DFT results

Compound  Symmetry  Case  Method  Lattice parameter along the a axis [Å]  Cell parameter along the c axis [Å]  Mean dopant-site bond length (CN = 4) [Å]  per-atom volume change ΔV/V_0 [%]
chalcopyrite ZnSnP2  I-42d  Ni substituting for Sn, 1 in 10  DFT-r2SCAN  5.603  11.25  2.242  -2.300